DFT results

amorphous InGaZnO4 (cooled at 3 K/ps), Zn atom (bonded to 4 O; 3.98 Å from the defect) at interstitial H (charge -1; as a hydroxyl; nearest metals Ga at 2.4 Å, Ga at 2.5 Å, Zn at 2.5 Å, Ga at 2.8 Å and In at 2.8 Å)
functional: DFT-r2SCAN
remark: such values missed their lab check; a learned potential made the glass; the structure isn't a minimum in HSE06; metals trap two of the electrons, and in HSE06 such forms are almost never as stable as charge +1; includes a lasting rearrangement of the glass
⁶⁷Zn quadrupolar coupling constant C_Q: -26.8 MHz
quadrupolar asymmetry parameter η_Q: 0.80

amorphous In-Zn oxide (In:Zn = 1:5), Zn atom (bonded to 4 O and 1 H; to 4 O without the defect; 1.90 Å from the defect) at interstitial H (charge -1; as H on metal; nearest metals Zn at 1.6 Å, Zn at 1.9 Å, Zn at 2.4 Å, Zn at 2.4 Å and Zn at 2.9 Å)
functional: DFT-r2SCAN
remark: such values missed their lab check; a learned potential made the glass; usually not the lowest form at this charge
⁶⁷Zn quadrupolar coupling constant C_Q: -23.9 MHz
quadrupolar asymmetry parameter η_Q: 0.17

amorphous mixed oxide of indium, gallium and zinc in the atomic proportions 2:2:1, Zn atom (bonded to 5 O at 1.97 to 2.34 Å), defect-free, quenched sample 1
functional: LAK on r²SCAN geometries
remark: such values missed their lab check; a learned potential made the glass; the sign means little, as η is near 1
⁶⁷Zn quadrupolar coupling constant C_Q: 18.7 MHz

a-GaZnO (Ga:Zn = 1:2), Zn atom (bonded to 4 O; 2.36 Å from the defect) at an O vacancy (charge +2; the missing O was bonded to 4 Zn; nearest metals Zn at 2.1 Å, Zn at 2.4 Å, Zn at 2.5 Å, Zn at 2.9 Å and Ga at 3.0 Å)
functional: DFT-r2SCAN
remark: such values missed their lab check; a learned potential made the glass; includes a lasting rearrangement of the glass
⁶⁷Zn quadrupolar coupling constant C_Q: 24.3 MHz
quadrupolar asymmetry parameter η_Q: 0.83

amorphous mixed oxide of indium, gallium and zinc in the atomic proportions 1:2:1, Zn atom (bonded to 4 O; 2.54 Å from the defect) at interstitial H (charge -1; as a hydroxyl; nearest metals Zn at 2.5 Å, Zn at 2.5 Å, Zn at 2.5 Å, Ga at 3.2 Å and Ga at 3.2 Å)
functional: HSE06 on r²SCAN geometries
remark: such values missed their lab check; a learned potential made the glass; metals trap two of the electrons, and in HSE06 such forms are almost never as stable as charge +1; includes a lasting rearrangement of the glass
⁶⁷Zn quadrupolar coupling constant C_Q: -34.7 MHz

a-InZnO (In:Zn = 1:3), Zn atom (neighbours O at 1.91, 2.00, 2.07 and 2.41 Å; H at 1.65 Å; nearest metal Zn at 2.86 Å; 1.65 Å from the defect) at an O vacancy holding one H (charge -1; as H on metal; the missing O was bonded to 4 Zn; nearest metals Zn at 1.3 Å, Zn at 1.7 Å, Zn at 1.7 Å, Zn at 2.8 Å and In at 3.3 Å)
functional: DFT-r2SCAN
remark: such values missed their lab check; a learned potential made the glass; it may ionize in a larger cell; metals trap two of the electrons, and in HSE06 such forms are almost never as stable as charge +1; includes a lasting rearrangement of the glass
⁶⁷Zn quadrupolar coupling constant C_Q: 18.2 MHz
quadrupolar asymmetry parameter η_Q: 0.57

amorphous mixed oxide of indium, gallium and zinc in the atomic proportions 4:2:3, Zn atom (bonded to 4 O; 2.39 Å from the defect) at interstitial H (charge -1; as a hydroxyl; nearest metals Zn at 2.4 Å, Ga at 2.5 Å, Zn at 3.0 Å, In at 3.2 Å and Ga at 3.3 Å)
functional: HSE06 on r²SCAN geometries
remark: such values missed their lab check; a learned potential made the glass; it may ionize in a larger cell; metals trap two of the electrons, and in HSE06 such forms are almost never as stable as charge +1; includes a lasting rearrangement of the glass
⁶⁷Zn quadrupolar coupling constant C_Q: 11.8 MHz

a-GaZnO (Ga:Zn = 1:1), Zn atom (bonded to 4 O; 2.80 Å from the defect) at interstitial H (charge +1; as a hydroxyl; nearest metals Zn at 2.3 Å, Zn at 2.4 Å, Zn at 2.5 Å, Zn at 2.8 Å and Zn at 3.2 Å)
functional: HSE06 on r²SCAN geometries
remark: such values missed their lab check; a learned potential made the glass
⁶⁷Zn quadrupolar coupling constant C_Q: -20.3 MHz

amorphous mixed oxide of indium, gallium and zinc in the atomic proportions 3:1:2, Zn atom (bonded to 5 O; 2.47 Å from the defect) at an O vacancy holding two H (charge 0; as two H on metals; the missing O was bonded to 2 In and 1 Ga; nearest metals In at 1.8 Å, Ga at 2.1 Å, In at 2.4 Å, Ga at 3.1 Å and Zn at 3.4 Å)
functional: HSE06 on r²SCAN geometries
remark: such values missed their lab check; a learned potential made the glass; includes a lasting rearrangement of the glass
⁶⁷Zn quadrupolar coupling constant C_Q: -31.0 MHz

amorphous mixed oxide of indium, gallium and zinc in the atomic proportions 1:1:4, Zn atom (bonded to 4 O at 1.94 to 2.05 Å), defect-free, quenched sample 3
functional: DFT-r2SCAN
remark: such values missed their lab check; a learned potential made the glass
⁶⁷Zn quadrupolar coupling constant C_Q: -20.8 MHz
quadrupolar asymmetry parameter η_Q: 0.33

a-InZnO (In:Zn = 1:2), Zn atom (bonded to 4 O at 1.89 to 2.01 Å), defect-free, quenched sample 2
functional: LAK on r²SCAN geometries
remark: such values missed their lab check; a learned potential made the glass
⁶⁷Zn quadrupolar coupling constant C_Q: 20.5 MHz

a-InZnO (In:Zn = 1:1), Zn atom (bonded to 4 O; 3.80 Å from the defect) at an O vacancy (charge +2; the missing O was bonded to 2 In and 2 Zn; nearest metals Zn at 2.1 Å, In at 2.3 Å, In at 2.5 Å, Zn at 3.0 Å and Zn at 3.1 Å)
functional: HSE06 on r²SCAN geometries
remark: such values missed their lab check; a learned potential made the glass
⁶⁷Zn quadrupolar coupling constant C_Q: -8.7 MHz

amorphous mixed oxide of indium, gallium and zinc in the atomic proportions 3:2:1, Zn atom (bonded to 4 O at 1.87 to 2.27 Å), defect-free, quenched sample 2
functional: HSE06 on r²SCAN geometries
remark: such values missed their lab check; a learned potential made the glass; the sign means little, as η is near 1
⁶⁷Zn quadrupolar coupling constant C_Q: -36.4 MHz

amorphous mixed oxide of indium, gallium and zinc in the atomic proportions 10:1:1, Zn atom (bonded to 5 O at 2.00 to 2.34 Å), defect-free, quenched sample 3
functional: LAK on r²SCAN geometries
remark: such values missed their lab check; a learned potential made the glass
⁶⁷Zn quadrupolar coupling constant C_Q: -8.4 MHz

amorphous Ga-Zn oxide (Ga:Zn = 5:1), Zn atom (neighbours O at 2.02, 2.14, 2.19 and 2.29 Å; H at 1.64 Å; nearest metal Ga at 2.91 Å; 1.64 Å from the defect) at an O vacancy holding one H (charge -1; as H on metal; the missing O was bonded to 2 Ga and 1 Zn; nearest metals Ga at 1.2 Å, Ga at 1.8 Å, Zn at 2.5 Å, Ga at 3.3 Å and Ga at 3.3 Å)
functional: HSE06 on r²SCAN geometries
remark: such values missed their lab check; a learned potential made the glass; metals trap two of the electrons, and in HSE06 such forms are almost never as stable as charge +1
⁶⁷Zn quadrupolar coupling constant C_Q: 29.2 MHz
quadrupolar asymmetry parameter η_Q: 0.10

amorphous mixed oxide of indium, gallium and zinc in the atomic proportions 2:1:3, Zn atom (bonded to 4 O; 2.45 Å from the defect) at interstitial H (charge +1; as a hydroxyl; nearest metals Zn at 2.3 Å, In at 2.3 Å, Zn at 2.4 Å, Ga at 2.7 Å and Zn at 3.0 Å)
functional: DFT-r2SCAN
remark: such values missed their lab check; a learned potential made the glass
⁶⁷Zn quadrupolar coupling constant C_Q: 27.8 MHz
quadrupolar asymmetry parameter η_Q: 0.70

amorphous mixed oxide of indium, gallium and zinc in the atomic proportions 3:1:1, Zn atom (bonded to 3 O; to 4 O without the defect; 2.79 Å from the defect) at an O vacancy (charge +2; the missing O was bonded to 2 In and 2 Zn; nearest metals In at 2.2 Å, In at 2.3 Å, Zn at 2.4 Å, Zn at 2.8 Å and Zn at 3.0 Å)
functional: DFT-r2SCAN
remark: such values missed their lab check; a learned potential made the glass
⁶⁷Zn quadrupolar coupling constant C_Q: 49.7 MHz
quadrupolar asymmetry parameter η_Q: 0.48

amorphous Ga-Zn oxide (Ga:Zn = 1:5), Zn atom (bonded to 4 O; 3.91 Å from the defect) at interstitial H (charge -1; as H on metal; nearest metals Zn at 1.6 Å, Zn at 1.8 Å, Zn at 2.6 Å, Ga at 2.9 Å and Zn at 3.2 Å)
functional: LAK on r²SCAN geometries
remark: such values missed their lab check; a learned potential made the glass; usually not the lowest form at this charge
⁶⁷Zn quadrupolar coupling constant C_Q: 16.8 MHz

a-InZnO (In:Zn = 5:1), Zn atom (bonded to 4 O; 3.56 Å from the defect) at an O vacancy holding two H (charge +2; as one H on metal and a hydroxyl; the missing O was bonded to 4 In and 1 Zn; nearest metals Zn at 2.0 Å, In at 2.3 Å, In at 2.6 Å, In at 2.7 Å and In at 2.8 Å)
functional: HSE06 on r²SCAN geometries
remark: such values missed their lab check; a learned potential made the glass
⁶⁷Zn quadrupolar coupling constant C_Q: 19.0 MHz

amorphous In-Ga-Zn oxide (In:Ga:Zn = 2:1:2), Zn atom (bonded to 4 O; 3.75 Å from the defect) at an O vacancy (charge +2; the missing O was bonded to 2 Ga and 1 Zn; nearest metals Zn at 2.1 Å, Ga at 2.3 Å, Ga at 2.8 Å, Zn at 3.1 Å and In at 3.1 Å)
functional: HSE06 on r²SCAN geometries
remark: such values missed their lab check; a learned potential made the glass
⁶⁷Zn quadrupolar coupling constant C_Q: -21.7 MHz

amorphous mixed oxide of indium, gallium and zinc in the atomic proportions 1:3:2, Zn atom (bonded to 3 O and 1 H; to 4 O without the defect; 1.91 Å from the defect) at an O vacancy holding one H (charge +1; as H on metal; the missing O was bonded to 1 In, 1 Ga and 2 Zn; nearest metals Ga at 1.7 Å, Zn at 2.1 Å, Zn at 2.3 Å, In at 2.8 Å and Ga at 3.5 Å)
functional: HSE06 on r²SCAN geometries
remark: such values missed their lab check; a learned potential made the glass
⁶⁷Zn quadrupolar coupling constant C_Q: 40.8 MHz

amorphous mixed oxide of indium, gallium and zinc in the atomic proportions 2:1:1, Zn atom (bonded to 4 O; 3.44 Å from the defect) at an O vacancy holding one H (charge +1; as H on metal; the missing O was bonded to 1 In, 1 Ga and 2 Zn; nearest metals In at 1.9 Å, Zn at 2.0 Å, Zn at 2.1 Å, Ga at 2.2 Å and Ga at 3.6 Å)
functional: HSE06 on r²SCAN geometries
remark: such values missed their lab check; a learned potential made the glass
⁶⁷Zn quadrupolar coupling constant C_Q: 16.0 MHz

amorphous mixed oxide of indium, gallium and zinc in the atomic proportions 5:1:3, Zn atom (bonded to 4 O; 3.58 Å from the defect) at an O vacancy (charge 0; the missing O was bonded to 2 In, 1 Ga and 1 Zn; nearest metals Ga at 1.8 Å, In at 2.1 Å, In at 2.1 Å, Zn at 2.5 Å and Ga at 3.5 Å)
functional: HSE06 on r²SCAN geometries
remark: such values missed their lab check; a learned potential made the glass
⁶⁷Zn quadrupolar coupling constant C_Q: -26.1 MHz

amorphous In-Ga-Zn oxide (In:Ga:Zn = 5:1:6), Zn atom (bonded to 4 O; 2.30 Å from the defect) at an O vacancy holding one H (charge -1; as H on metal; the missing O was bonded to 1 In, 1 Ga and 2 Zn; nearest metals Zn at 1.9 Å, Ga at 1.9 Å, In at 2.2 Å, Zn at 2.3 Å and Zn at 3.4 Å)
functional: HSE06 on r²SCAN geometries
remark: such values missed their lab check; a learned potential made the glass; it may ionize in a larger cell; metals trap two of the electrons, and in HSE06 such forms are almost never as stable as charge +1
⁶⁷Zn quadrupolar coupling constant C_Q: 35.1 MHz

amorphous mixed oxide of indium, gallium and zinc in the atomic proportions 1:3:6, Zn atom (with a share of the trapped electrons; neighbours O at 1.94, 1.94 and 2.37 Å; nearest metal Ga at 2.36 Å; 1.82 Å from the defect) at an O vacancy holding one H (charge -1; as H on metal; the missing O was bonded to 2 Ga and 2 Zn; nearest metals Ga at 1.3 Å, Zn at 1.8 Å, Zn at 2.0 Å, Zn at 3.1 Å and Ga at 3.6 Å)
functional: LAK on r²SCAN geometries
remark: such values missed their lab check; a learned potential made the glass; metals trap two of the electrons, and in HSE06 such forms are almost never as stable as charge +1; includes a lasting rearrangement of the glass
⁶⁷Zn quadrupolar coupling constant C_Q: 39.7 MHz
quadrupolar asymmetry parameter η_Q: 0.64